Calculated properties

We ran r2SCAN on Ba3Lu2O6 (I4/mmm, No. 139) and found that its E_form is -3.28 eV/atom.

When TaSiSb (P4/nmm, No. 129) is calculated with LDA, the E_form is -0.38 eV/atom.

When NaPd2 (Fd-3m) is calculated with r2SCAN, the E_form is -0.18 eV/atom.

We ran vdW-DF3-opt2 on In2ZrBr6 (P-3m1, No. 164) and found that its E_form is -1.37 eV/atom.